Computed values

- SiH3Cl* dissociation to SiH2Cl* + H* on the (112) face of Si-terminated tetragonal MoSi2 carrying 2.4 (CH3)3CN per nm², 1.65 nm² cell: r2SCAN+rVV10//rev-vdW-DF2 (remark: the same calculation in rev-vdW-DF2 missed its lab check on clean surfaces' barriers; the clean surface's cell may differ in width; it binds differently on the clean surface) energy of the transition state less that on the clean surface, both relative to the gas 0.21 eV